crystal; space group; functional; zero-frequency electronic refractive index; optical permittivity ε_opt; refractive index at 589 nm; zero-frequency electronic birefringence Δn(0); double refraction for 589 nm light; Abbe no.
Sr3Al2WO9; P-3m1; r2SCAN shifted to the HSE06 gap; 2.04; 4.15; 2.09; 0.015; 0.017; 25